Calculated properties

* Zn2SnO4 (P4122) with W on 12.5% of the Zn sites (3.1×10²¹ cm⁻³), periodic array of neutral dopants, site beside 6 O, at the undoped r2SCAN lattice, site symmetry 2, no spin-orbit coupling: HSE06 on r²SCAN geometries (remark: this method missed its lab check) m*_opt ∥ c (undoped host, rigid bands, same n) 0.556 m0, optical mass tensor component normal to c for undoped host bands rigidly filled to the same electron density 0.573 m0
* wurtzite aluminum nitride, carbon–magnesium defect pair (C_{N}–Mg_{Al}), charge +1, spin 1/2, about C1 symmetry, nucleus: Al with 3 N at 1.86 to 1.88 Å and 1 C at 1.93 Å, 1.93 Å from the atom with the most spin: DFT-HSE06 (remark: this charge is never the stable one; the isotropic part lacks core polarization) isotropic hyperfine parameter a for ²⁷Al -25.1 MHz, axial part b of the aluminum-27 hyperfine interaction (A∥ = A_iso + 2b) -0.46 MHz
* hexagonal lanthanum oxide, yttrium–vacancy defect pair (Y_{La}–V_{O}), charge +1, spin 1/2, on the O site with 6 La at a mean 2.73 Å, about Cs symmetry, nucleus: La with 6 O at 2.30 to 2.70 Å, 4.11 Å from the atom with the most spin: DFT-HSE06 Voronoi atomic spin population ρ 0.117 electrons, s contribution to the site's PAW-sphere spin magnetisation 0.003 electrons, spin-up minus spin-down p occupation in the atom's PAW sphere 0.009 electrons, d-projected spin magnetization within the atom's PAW sphere 0.014 electrons, f-orbital spin population in the atom's PAW sphere 0.005 electrons
* Al(C₂H₅)I₂* → Al(C₂H₅)I* + I* on the Al-terminated D0₂₃ ZrAl₃(110) surface: harmonic transition-state theory on r²SCAN+rVV10//rev-vdW-DF2 (remark: the same calculation in rev-vdW-DF2 missed its lab check on barriers) log10 of the rate constant of the forward reaction in s⁻¹ at 200 °C 11.6, log10 of the rate constant of the forward reaction in s⁻¹ at 300 °C 11.7, log10 of the rate constant of the forward reaction in s⁻¹ at 400 °C 11.9, log10 of the reverse rate constant in s⁻¹ at 300 °C, per site at unit coverages 9.1, log10 of the reactive uptake coefficient per gas-surface collision at T = 300 °C 0.0
* Ge vacancy near the SiO₂/Ge(001) interface, 3.4 Å into Ge from interface 1, 4-fold Ge-coordinated site: DFT-HSE06 (remark: one site in one model) net spin magnetic moment in charge state -3 1 Bohr magnetons, closest Ge–Ge distance across the vacancy at charge -3 3.20 Å, highest Hirshfeld atomic spin density, on Ge, q = -3 0.16 Bohr magnetons
* thermal ALD TiSi₂ (substrate: C49-TiSi₂(021) with a < c < b, termination: Si, pulse order: Ti(C₆H₆)₂, Si₃H₈), doses: 10 Pa for 2 s then 100 Pa for 10 s, with 5 s purges: a mean-field microkinetic model on optB88-vdW//rev-vdW-DF2 (worse than guessing on published processes) (remark: this model missed its lab check; growth from the precursor alone may be false; the model has no sink for the precursor's carbon, so any that stays limits growth; no growth of TiSi2, with solid C favoured; that may be false, as this functional puts deposition too far uphill; the lack of growth may be false, as a ligand can't leave in the model) net Si loading per cycle at T = 200 °C 0.00 atoms/nm², net Ti loading per cycle at T = 200 °C 0.00 atoms/nm², net Si loading per cycle at T = 300 °C 0.014 atoms/nm², net Ti loading per cycle at T = 300 °C 0.0069 atoms/nm²
* hydroxylated monoclinic HfO2(-111), with 2.3 terminal OH, 2.3 bridging OH and 2.3 H2O per nm², recoil ejection of H2O from the surface, whole H₂O group kicked along the outward surface normal, 1 O–Hf bond to the surface, group's O atom 0.25 Å below the topmost atom, 1.31 nm² cell, 0 K: DFT-r2SCAN (remark: not checked against measurements) single-point removal energy of neutral H₂O with no geometry optimization 1.67 eV
* 3C-silicon carbide, copper on the silicon site, 3C polytype, charge 0, spin 3/2, about Td symmetry, nucleus: C with 4 Si at 1.88 to 1.89 Å, 4.76 Å from the atom with the most spin, mean of 12 alike: r²SCAN on HSE06 geometries Voronoi atomic spin population ρ 0.037 electrons
* amorphous SiO₂ surface carrying 4.1 × 10¹⁴ OH/cm², band of the Si-O stretch of O bonded to Hf and Si (mixed with the C-C stretch of CH3 bonded to C; the higher in wavenumber of 2 such; 2 modes per cell) at the reacting site after the step O-H* + (O)2Hf(NEtMe)2* → (O)3Hf(NEtMe)* + HNEtMe (earlier: Hf(NEtMe)4 binds at O-H and loses NEtMe as HNEtMe, then the grafted group loses NEtMe as HNEtMe to another O-H), supercell cross-section 1.5 nm²: DFT-PBEsol (remark: not checked against measurements; one small patch, and a learned potential made the glass; the product may have lower forms; rough, from few k-points) in-plane IR intensity per cell (x + y) 70 km/mol
* reaction [WO₂(C₂H₃O₂)(OH)(H₂O)₂] + C₂H₄O₂ ⇌ [WO₂(C₂H₄O₂)₂(OH)₂] + H₂O in aqueous solution, ligand, in any protonation state: acetate: PBE0-D3(BJ)/SMD//B3LYP-D4 with no outer waters (remark: not checked against measurements, and ωB97M-V/SMD's mean absolute error on binding constants is 9.3 log units) common logarithm of the reaction equilibrium constant at 25 °C -1.0
* the aqueous cleavage of the Zr-O bond of Zr(OH)3-OZr(OH)3 (a cluster model of ZrO2) by acid hydrolysis with H3O⁺, 1 further explicit water, etchant at 1 mol/L, hydrolysis: ωB97M-V/C-PCM//B3LYP-D4 (remark: this method missed its lab check; a structure keeps a stray imaginary mode; the metal has fewer neighbors than in many solids, so may react far more easily than its film; the metal may hold too few waters; with so few waters the barrier may be far off; ωB97M-V's barriers on metals are below measured ones; forms with a further bridge, which can be much lower, were left out) maximum Gibbs energy rise from the reactants or any minimum to a later transition state at 25 °C 74.9 kJ mol⁻¹, log10 of the reaction rate per bond in 1/s from the Eyring equation at 25 °C with 1 M etchant -0.3
* Mo3Al (space group Pm-3n), Mg on Mo's site, rich limits set by the pure elements or spontaneous vacancies, ignoring other compounds: DFT-r2SCAN (remark: not checked against measurements) solution energy of Mg under Mo-rich conditions, relative to bulk Mg 1.85 eV, solution energy of Mg under Al-rich conditions, relative to bulk Mg 1.51 eV
* amorphous In-Zn oxide (In:Zn = 1:1), Zn atom (bonded to 4 O; 3.05 Å from the defect) at an O vacancy (charge +2; the missing O was bonded to 1 In and 3 Zn; nearest metals In at 1.9 Å, Zn at 2.2 Å, Zn at 2.6 Å, Zn at 3.0 Å and Zn at 3.3 Å): DFT-r2SCAN (remark: such values missed their lab check; a learned potential made the glass; includes a lasting rearrangement of the glass) ⁶⁷Zn quadrupole coupling constant (C_Q) 50.7 MHz, quadrupolar asymmetry 0.08
* GeSe (amorphous), reaction Ge-Se + HF → Ge-F + H-Se of one molecule with one Ge-Se bond, one scissile bond of 2.55 Å selected for a low-lying transition state, with 2 Se around the target Ge and 2 Ge around the leaving Se, whose other bond is at 107° to it: transition-state theory on r²SCAN+rVV10 (remark: not checked against measurements; a learned potential made the glass; may be several orders of magnitude too high; the attacked bond doesn't fully break; no tunnelling or back reaction) log₁₀ k (k in s⁻¹, from the reactant complex, 25 °C) 3.5, log₁₀ k_eff (effective rate per bond in s⁻¹, equilibrium with 1 bar gas, 25 °C) 2.6
* Ti-doped tetragonal Hf₀.₂₅Zr₀.₇₅O₂ (P42/nmc) with 3.12% of the cation sites substituted, unstressed, disorder represented by a single Zr₂₄Hf₇TiO₆₄ quasirandom cell: HSE06 on r²SCAN+rVV10 geometries (remark: not checked against measurements) HOMO offset relative to the polar orthorhombic Pca2_1 phase, with levels aligned at the anions -0.16 eV, conduction band edge relative to that of the polar Pca21 phase, with levels aligned at the anions 0.36 eV
* Bi adatom at a close-packed Au(100) step: r²SCAN+rVV10 (remark: this method missed its lab check on barriers) hop barrier on the terrace at the top of the step 0.826 eV, edge-diffusion activation barrier at the lower step edge (hop mechanism) 0.395 eV, descent saddle-point energy for the hop mechanism, relative to the upper-edge adsorption site 1.103 eV, Schwoebel barrier for hopping over the step edge (descent saddle less terrace saddle) 0.216 eV, energy barrier for an adatom at the upper step edge to descend by exchange with a step-edge atom 0.833 eV, E_ES (exchange), descent saddle relative to terrace saddle -0.054 eV
* gas-phase ligand exchange Sc(MeCp)3 + Al(CH3)3 → Sc(MeCp)2(CH3) + Al(MeCp)(CH3)2: ωB97X-D3(BJ) distance between the newly bonded Sc and C atoms in the first product 2.22 Å, Mayer bond order of the first product's new scandium–carbon bond 1.02, Hirshfeld charge q(Sc) in the first product 0.45 e, new Al–C bond length in the second product 2.25 Å, Mayer bond order of the new Al-C bond in the second product 1.84, Hirshfeld atomic charge of Al in the second reaction product 0.49 e
* rhodium (space group Fm3̄m), randomly distributed substitutional Hf on Rh sites, concentration of 2.9 per 100 host sites, no thermal vibrations, isotropic average: PBEsol + Kubo-Greenwood electrical resistivity in the T → 0 limit 8.5 μΩ-cm, residual electrical resistivity normalized by defect concentration 2.9 μΩ cm per % of sites
* HfZrO4 (space group Pc), F on O's site next to Sc on Hf's site, polar orthorhombic phase, Hf and Zr in alternate (001) planes, charge -1, spin 1/2, on the O site with 2 Hf and 1 Zr at a mean 2.11 Å, about C1 symmetry, nucleus: Zr with 7 O at 2.06 to 2.26 Å, 3.52 Å from the atom with the most spin: r²SCAN on HSE06 geometries (remark: hardly checked against measurements for such a metal; the orbital term is left out, and may be large; the isotropic part lacks core polarization; in a test radical the isotropic part was over 25% off the all-electron value) Zr-91 spin-dipolar hyperfine constant A_dip (A∥ = A_iso + 2A_dip) 1.22 MHz
* boundary diffusion of O along the Σ13 (510)[001] symmetric tilt GB in body-centered cubic W: DFT-r2SCAN (remark: this method missed its lab check) oxygen interstitial migration energy in the [001] direction 0.86 eV, oxygen interstitial migration energy in the [15̄0] direction 3.50 eV
* Ta(NtBu)(NEt2)3 adsorbed on Si(111), with one Cl on each top Si atom, coverage 0.65 per nm², intact: RPBE-D3//r²SCAN+rVV10 (remark: not checked against measurements; the gap nearly closes, so it's sensitive to the cell and method) adsorption energy, negative when adsorption is favourable -0.73 eV
* one oxygen atom introduced into the amorphous Pd₈₀Si₂₀ structure, averaged over the simulated samples: r²SCAN on a learned potential's geometries (remark: a learned potential made the glass; too high, as those sites weren't relaxed in DFT) median energy of the non-lowest sites above the most stable 0.93 eV
* Ta_Ti in a-Ti₃₅Al₁₅N₅₀, mean of the per-site values: DFT-r2SCAN (remark: not checked against measurements; a learned potential made the glass) formation energy of the substitutional atom, bulk Ta and Ti references 1.26 eV
* alpha-quartz germanium dioxide (space group P3₁21), interstitial cobalt (Coᵢ) diffusion, path: the lowest for long-range travel along one line, charge +2: DFT-r2SCAN (remark: a rival form or path lies close; the supercell may bias an open shell's anisotropy; not checked against measurements) dE_m/dε for in-plane biaxial strain, (001) plane (ε > 0 in tension) -9 meV/%, smallest signed change in migration barrier per unit tensile strain over all orientations, uniaxial stress along [100] -24 meV/%, maximum strain derivative of the migration barrier over orientations, uniaxial stress along [100] (tensile strain positive) 36 meV/%